First-principles data

BiCu(PO4)2 in P21/m was studied in r²SCAN+U, where its density of states at the Fermi energy equals 0.17 per eV per atom.